Calculated properties

| crystal | space group | functional | distance to the next valence band of its spin [eV] |
|---|---|---|---|
| Rb4NpPu3O8 | R-3m | r2SCAN | 0.00 |